Simulation summary

At the PBE+U level, Ba2HfCrO6 [I4/mmm] shows a magnetic moment of 0.0 μ_B/atom. According to DFT (LDA), Zn2SSe [P3m1] (-0.5% uniaxial strain along [0001]) has a calculated minimum direct band gap of 1.282 eV. At the DFT (PBEsol) level, Nb3W3Al2 [R32] shows a formation energy per atom of -0.1 eV/atom. At the PBE+D3(BJ) level, W4SSe7 [Pm] shows a lattice parameter along the a axis of 5.652 Å, a lattice constant b of 3.264 Å, a lattice parameter c of 12.73 Å, a theoretical density of 9.335 g/cm3, an average distance from each atom to its closest neighbor of 2.503 Å and an interaxial angle β in the conventional cell of 90.01 deg. According to HSE06@PBE, MgZn5S3Se3 [P3m1] has a calculated band gap of 2.6 eV. According to DFT (PBE), V2Se5 [I4/mmm] has a formation energy per atom of -0.2 eV/atom. At the SevenNet-l3i5+D3(BJ) (machine-learned potential) level, GaAlAs2 [Pm] shows a ΔE relative to the Cm configuration of 0.012 meV atom⁻¹. According to DFT (PBEsol), Al2SiGeO7 [Cm] has a formation energy per atom of -2.6 eV/atom. At the DFT (PBEsol) level, Mn5FeSn2 [Amm2] shows a density of states within about 0.2 eV of the Fermi energy of 0.801 states/eV per atom, a spin polarisation near the Fermi level of 19.94 % and a maximum local spin moment of 1.614 μ_B. According to DFT (PBEsol), Co2NiSi6 [I4/mmm] ((110)-plane biaxial strain: -0.8%) has a density of states within about 0.2 eV of the Fermi energy of 0.254 states/eV per atom. According to PET-OMAD-S (machine-learned potential), C15 Pt2La [Fd-3m] has a formation energy per atom of -1.1 eV/atom. At the WC level, WMoC [P3m1] (ε_[1-100] = -1.5%, uniaxial) shows a density of states within about 0.2 eV of the Fermi energy of 0.474 states/eV per atom, a Fermi-surface average of vF of 6.504 10⁵ m/s, an E_strain of 3.909 meV atom⁻¹ and a σ (uniaxial, tension positive) of -6.341 GPa. According to PW91, Ga2AlSb3 [I-4m2] (remark: doubtful: it includes the strain energy of another functional's geometry) has a formation energy per atom of -0.2 eV/atom. At the PET-OMat-S (machine-learned potential) level, In2PSb [R3m] shows a volume per atom of 31 Å³/atom. According to DFT (PBEsol), SnSi3Ge4 [Pmm2] has a lattice parameter along the a axis of 4.016 Å, a lattice constant b of 8.043 Å, a lattice parameter c of 5.693 Å, a theoretical density of 4.456 g/cm3 and an average distance from each atom to its closest neighbor of 2.430 Å. According to DFT (PBE), NiAgCu2 [P2] has a density of states within about 0.2 eV of the Fermi energy of 0.511 states/eV per atom.